DFT results

When CrVO₃ [R32, no. 155] is calculated with revTPSS (remark: doubtful: it includes the strain energy of another functional's geometry), the formation energy from the elements is -2.12 eV/atom.
We ran MACE-MPA-0 (machine-learned potential) on ScAl₃O₆ [R3, no. 146] (remark: without LO-TO splitting) and found that its highest phonon wavenumber at q = 0 (without LO–TO splitting) is 704 cm^-1.